DFT results

We ran PBEsol ΔSCF on r2SCAN+rVV10 geometries on a surface Ta atom (bonded to 10 Ta, and to O of the adsorbate; level with the adsorbate-free surface's top heavy atom; one of 2 alike) beside intact adsorbed HCOOH on uncovered (110) face of tantalum (surface coverage 0.81 nm⁻²) and found that its binding energy of the Ta 4f7/2 photoemission line (zero at the Fermi level, calibrated using one measured line) is 22.20 eV and its Ta 4f7/2 chemical shift referenced to the substrate's own Ta 4f7/2 line is 0.64 eV.